First-principles data

Formula	Symmetry	Theory	Result	measured
Pa2K2O5F2	I4/mmm, No. 139	r2SCAN shifted to the HSE06 gap	E_onset (direct absorption, α = 1/μm) 5.31 eV; calculated onset energy in excess of the band gap Eg 0.58 eV; E_onset (direct absorption, α = 10/μm) 5.59 eV; α_dir(589 nm) 0.00 per μm; η_max of an ideal 0.5 μm thick solar cell (direct transitions only) 0.0 %	-
GaRu6Mn5	Cmmm, No. 65	DFT-r2SCAN	net magnetization 1.08 T; spin polarization P at the Fermi energy 40 %	-
Hf2Mn3Fe	R-3m	DFT-r2SCAN	magnetic moment per atom 0.00 μB/atom	-
Rb3Cm(PO4)2	P-3m1	r2SCAN shifted to the HSE06 gap	E_onset (direct absorption, α = 1/μm) 6.69 eV; calculated onset energy in excess of the band gap Eg 0.69 eV; E_onset (direct absorption, α = 10/μm) 7.79 eV; α_dir(589 nm) 0.00 per μm; η_max of an ideal 0.5 μm thick solar cell (direct transitions only) 0.0 %	-
MnCs3F7	P4/mbm, No. 127	r2SCAN+U	energy separation between the spin-up and spin-down valence band maxima 0.00 eV; energy of the other spin channel's band edge above the conduction band minimum 0.63 eV	-
K2Ag2PuS4	C2/m	DFT-r2SCAN	spacing between the uppermost valence band and the next one of like spin 0.00 eV	-
AlNi6Ca2Si	R-3, No. 148	DFT-r2SCAN	EFG Vzz (Ca) -3.47 ×10²¹ V/m²; EFG asymmetry (Ca) 0.00; absolute value of the nuclear quadrupole coupling constant of calcium 3.42 MHz; highest pure quadrupole resonance frequency of calcium 0.733 MHz; EFG Vzz (Ni) 3.24 ×10²¹ V/m²; EFG asymmetry (Ni) 0.73	-
V2C	Pnma, No. 62	DFT-r2SCAN	formation energy per atom -0.57 eV atom⁻¹	V2C (phase not stated): formation enthalpy -147.4 kJ/mol